Formula & Space group & Case & Functional & Remark & Result \\
\hline
Mg2ZnHgSSe3 & Pm & at 4 GPa & HSE06 & - & calculated direct band gap 2.038 eV; hole effective mass (harmonic mean over directions) 0.383 mₑ \\
Ti3Pt4Bi4 & I-42m & +1% biaxial strain in the (100) plane & HSE06 & - & volume per atom 22.7 Å3/atom \\
WPt6Zn & P4/mmm & - & LDA & doubtful: it includes the strain energy of another functional's geometry & formation energy from the elements -0.34 eV/atom \\
Ca2ZnO3 & P-3m1 & - & SevenNet-0+D3(BJ) (machine-learned potential) & - & isotropic shear modulus μ (Hill approximation) 37.28 GPa; VRH-averaged elastic modulus E 101.8 GPa; C11 187.5 GPa; C12 110.1 GPa; C13 81.75 GPa; C33 210.9 GPa \\